Calculated properties

compound, space group, system, functional, result
InBN2, #115, (001)-plane biaxial strain: -1%, PET-OMAD-S (machine-learned potential), "energy relative to the unstrained cell 2.297 meV/atom; mean in-plane stress, positive in tension -3.760 GPa"
ordered In0.5Al0.5P, #115, +1.6% uniaxial strain parallel to [110], GFN1-xTB (tight binding), "energy relative to the unstrained cell 1.070 meV/atom; uniaxial stress, positive in tension 0.925 GPa"
fcc Cu, -, (001)-plane biaxial strain: +2.25%, GFN1-xTB (tight binding), "energy relative to the unstrained cell 1.288 meV/atom; mean in-plane stress, positive in tension 0.677 GPa"
WC-type NbN, -, (11-20)-plane biaxial strain: +2%, PET-OMAD-S (machine-learned potential), "energy relative to the unstrained cell 16.91 meV/atom; mean in-plane stress, positive in tension 12.36 GPa"